Simulation summary

Task: estimate the r2SCAN+rVV10 with HSE06 band edges result for S vacancy in BiS2 (space group C2/m) (site 4i at 0.42 0 0.47).
Answer: emission width at 300 K (hole capture at charge -2) 0.39 eV

Q: What does r2SCAN meta-GGA give for the complex formed by an oxygen-site vacancy and lithium at the beryllium position in wurtzite BeO (remark: Li_Be–v_O(-3) is lower with its parts further apart)?
A: The transition level above valence band (-1/-3) is 8.31 eV.

Q: What does HSE06 hybrid DFT give for a sulfur self-interstitial in GaY3S6 (space group Cmc21)?
A: The transition level above valence band (+2/0) is 0.82 eV, the transition level below conduction band (+2/0) is 2.27 eV, the transition level above valence band (0/-2) is 2.26 eV and the transition level below conduction band (0/-2) is 0.83 eV.

Q: What does HSE06 hybrid DFT give for a (111) slab of cordierite (Al4Mg2Si5O18) (outermost layer half a layer of O, subsurface MgO, from the bulk band edges)?
A: The electron affinity is 2.15 eV.

Task: estimate the r2SCAN+rVV10 result for a (010) slab of ScSe2 (space group P-1) (outermost layer Se, subsurface Se and Sc).
Answer: calculated gap at face 1.15 eV

Task: estimate the r2SCAN meta-GGA result for dilute-limit Si incorporation in Cu7Mn (space group Fm-3m) (remark: it replaces Mn; with a chemical potential of -0.18 eV for the replaced atom).
Answer: heat of solution from its element -0.68 eV

Q: What does r2SCAN with HSE06 band edges give for Si on Al's site in YAl3N4 (space group Cm) (site 2a at 0.24 0 0.89, in the growth that favours it most)?
A: The formation energy with Fermi level at valence band top (charge -1) is 4.92 eV.

Task: estimate the HSE06 hybrid DFT result for interstitial O in Ca3(BO3)2 (space group R-3c) (remark: further charges may be stable).
Answer: transition level above valence band (+1/0) 0.61 eV, transition level below conduction band (+1/0) 6.15 eV, transition level above valence band (0/-2) 2.91 eV and transition level below conduction band (0/-2) 3.84 eV

Q: What does r2SCAN+rVV10 give for BiSnNi (space group R-3m)?
A: The nearest neighbours (Ni–Sn) is 2.56 Å and the nearest neighbours (Ni–Bi) is 2.77 Å.

Task: estimate the r2SCAN+rVV10 with HSE06 band edges result for potassium at the barium position in InBa2SbSe5 (space group Cmc21) (site 4a at 0 0.13 0.38, in the growth that favours it most) (remark: By its imaginary polar vibration the perfect crystal would distort at 0 K, and these numbers are for the undistorted form).
Answer: formation energy with Fermi level in mid gap -0.15 eV

Q: What does HSE06 hybrid DFT give for magnesium at the holmium position in M-type TaHoO4 (remark: 4f levels left out)?
A: The transition level above valence band (+3/+2) is 0.50 eV and the transition level below conduction band (+3/+2) is 5.22 eV.

Q: What does PBE0 give for Ge on Zr's site next to Nb on Zr's site in monoclinic ZrO2 (space group P21/c)?
A: The binding energy (positive if they attract) (Ge_Zr(+1) + Nb_Zr(+1) → Ge_Zr–Nb_Zr(+2)) is 0.00 eV, the binding energy (positive if they attract) (Ge_Zr(0) + Nb_Zr(+1) → Ge_Zr–Nb_Zr(+1)) is 0.23 eV, the binding energy (positive if they attract) (Ge_Zr(-2) + Nb_Zr(+1) → Ge_Zr–Nb_Zr(-1)) is 0.50 eV, the binding energy (positive if they attract) (Ge_Zr(-2) + Nb_Zr(0) → Ge_Zr–Nb_Zr(-2)) is 0.12 eV and the binding energy (positive if they attract) (Ge_Zr(-2) + Nb_Zr(-1) → Ge_Zr–Nb_Zr(-3)) is -0.19 eV.

Q: What does r2SCAN with HSE06 band edges give for lithium at the beryllium position in ZnBeGe2As4 (space group I-4) (in the growth that favours it most)?
A: The formation energy with Fermi level at valence band top (charge 0) is 0.90 eV and the formation energy with Fermi level at valence band top (charge -1) is 0.92 eV.

Task: estimate the HSE06 hybrid DFT result for the complex formed by a germanium-site vacancy and boron at the germanium position in zinc-blende SiGe (an ordered alloy) (remark: B_Ge–v_Ge(-2) can rearrange into a lower defect).
Answer: net spin moment (charge -2) 1 μB

Task: estimate the r2SCAN meta-GGA result for a (10-11) slab of Sc2N (space group R-3m) (outermost layer Sc, subsurface N).
Answer: work function 3.14 eV

Task: estimate the r2SCAN meta-GGA result for Ge on Al's site next to La on Al's site in α-Al2O3 (space group R-3c) (remark: some electrons of Ge_Al–La_Al(-3) may be the host's own; some electrons of Ge_Al(-3) may be the host's own).
Answer: binding energy (positive if they attract) (Ge_Al(-3) + La_Al(0) → Ge_Al–La_Al(-3)) 0.99 eV